Computed values

In experiments on Ge (Fd-3m), the hole mass is 0.28 m_e (298 K). With HSE06+SOC, we obtain for hexagonal-diamond Ge (P6₃/mmc) a mh* in the heaviest direction of 0.59 m_0, a density-of-states mass md* for holes of 0.18 m_0 and an effective density of states in the valence band at 300 K of 2e+18 per cm³. Calculations on CuSnF₆ (P1̄) with r2SCAN shifted to the HSE06 gap yield an E_onset (direct absorption, α = 1/μm) of 4.67 eV, a theoretical absorption onset relative to the band gap of 0.01 eV, an E_onset (direct absorption, α = 10/μm) of 4.71 eV, a direct-transition absorption coefficient α(589 nm) of 0.00 per μm and a limiting efficiency of a 0.5-micrometre-thick solar cell based on the direct absorption spectrum of 0.0 %. Calculations on ScMg₂CBi (P4/mmm) with DFT-r2SCAN yield a size of the Mg NMR quadrupolar coupling CQ of 23.1 MHz, a max. NQR freq. (Mg) of 6.89 MHz, an EFG tensor eigenvalue Vzz for C of -1.85 ×10²¹ V/m², an EFG asymmetry parameter η at the C site of 0.00, an EFG tensor eigenvalue Vzz for Bi of -7.05 ×10²¹ V/m² and an EFG asymmetry parameter η at the Bi site of 0.00. With r2SCAN+rVV10, we obtain for Ba2PdAu3Sb4 (P-4m2) a ⟨V_Bader⟩(Ba) of 26.6 Å³, a ⟨V_Bader⟩(Pd) of 22.4 Å³, a ⟨V_Bader⟩(Au) of 26.0 Å³ and a ⟨V_Bader⟩(Sb) of 26.1 Å³. With DFT-r2SCAN, we obtain for YScNi₄ (F4̄3m) an ε′(633 nm) of -16 and an imaginary part of the dielectric function at 633 nm of 24. Calculations on Nb₄Co₅Sb₅ (I4̄) with DFT-r2SCAN yield an occupation n_4d per Nb atom of 4.3, a centre of gravity of the occupied Nb 4d states with respect to the top of the valence band of -2.26 eV, an occupation n_3d per Co atom of 8.0, a centre of gravity of the occupied Co 3d states with respect to the top of the valence band of -1.51 eV, an occupation n_5s per Sb atom of 1.5 and a centre of gravity of the occupied Sb 5s states with respect to the top of the valence band of -9.84 eV. Calculations on SrAg₂Ga₆ (Immm) with DFT-r2SCAN yield an optical reflectivity R at 450 nm of 59 %, an optical reflectivity R at 550 nm of 62 %, an optical reflectivity R at 633 nm of 61 % and an optical reflectivity R at 650 nm of 61 %. With DFT-r2SCAN, we obtain for Na₄Nd₃TmS₈ (R3̄m) a Tm–S nearest-neighbor distance of 2.74 Å, a Nd–S nearest-neighbor distance of 2.83 Å and a Na–S nearest-neighbor distance of 2.92 Å.